When Ti in place of Al in the a-Al2O3 stack between Mo(110) electrodes, with an added 6.2 O/nm² (in the a-Al2O3 dielectric, 9.4 Å from the terminating plane of the electrode at interface 2, first shell of 4 O, density per area 8.9×10¹³ cm⁻²) is calculated with DFT (r2SCAN) (remark: one site in one model; not checked against measurements), the formation energy at the electrode's Fermi level (against hcp Ti and fcc Al) is 1.02 eV. When interstitial H in a stack of amorphous Al2O3 between TiN(001) electrodes with 5.2 more O per nm² (3.2 Å inside the electrode from interface 1, 8.6×10¹³ per cm²) is calculated with LAK (remark: one site in one model; not checked against measurements), the formation energy with the electron reservoir at the electrode Fermi level and H2 molecules as the atomic reservoir is 2.40 eV. When substitutional Nb on the Hf site in the TiN(001)/m-HfO2(010)/TiN(001) MIM stack, O-rich by 7.5 per nm² (3.0 Å from the outermost electrode plane at interface 1, site bonded to 7 O, 9.4×10¹³ cm⁻²) is calculated with LAK (remark: one site in one model; not checked against measurements), the formation energy at the electrode's Fermi level (against bcc Nb and hcp Hf) is 2.17 eV. We ran LAK on Ti on Zr's site in a stack of orthorhombic Hf0.5Zr0.5O2 between TiN(111) electrodes with 5.6 more O per nm² (3.0 Å from the electrode's outer plane at interface 2, at a site bonded to 6 O, 6.3×10¹³ per cm²) (remark: one site in one model; not checked against measurements) and found that its E^f at the electrode EF against elemental hcp Ti and hcp Zr is 0.65 eV. When substitutional Ge_Hf in a Mo(110)/m-HfO2(010)/Mo(110) stack with 5.6 excess O atoms per nm² (2.8 Å from the outermost electrode plane at interface 1, site bonded to 7 O, 9.4×10¹³ cm⁻²) is calculated with DFT (r2SCAN) (remark: one site in one model; includes another atom's leaving its site; not checked against measurements), the defect formation energy at the Fermi level of the electrode, relative to Ge and hcp Hf is 5.85 eV. When La on Hf's site in a stack of amorphous HfO2 between Ru(0001) electrodes (5.4 Å from the electrode's outer plane at interface 1, in the amorphous HfO2, at a site bonded to 8 O, 10.5×10¹³ per cm²) is calculated with hybrid DFT (HSE06) (remark: one site in one model; includes a wider rearrangement of the stack; run without spin; a hybrid's energy for a metal is a doubtful reference; not checked against measurements), the formation energy for an electron chemical potential equal to the electrode Fermi level, using double-hcp La and hcp Hf as elemental references is 0.46 eV.